First-principles data

Compound, Space group, System, Method, Result
BaGeAs2O8, No. 12, -, GW (G0W0 from r2SCAN), calculated E_gap 6.06 eV
CuSi2P3, No. 44, at a pressure of 3 GPa, r²SCAN, V/N 17.3 A^3/atom